Computed values

Formula; Space group; System; Theory; Remark; Result
Ca4Bi2O; I4/mmm; -; DFT-LDA; without LO-TO splitting; highest zone-center phonon 352 cm-1
Hg2Zn2S3Se; P3m1; -; PBE+D3(BJ); doubtful: it includes the strain energy of another functional's geometry; formation energy -0.5 eV/atom
ordered Sn0.25Ge0.75O2; C2/m; +1% strain along the [001] axis, no transverse cell relaxation; DFT-LDA; -; "mean distance to the nearest neighbour 1.898 Å; shortest distance from Sn to its first shell of neighbours 2.014 Å; longest distance from Sn to its first shell of neighbours 2.035 Å"
TaTi3C4; Pm-3m; -; SevenNet-0 (machine-learned potential); -; formation energy -0.9 eV/atom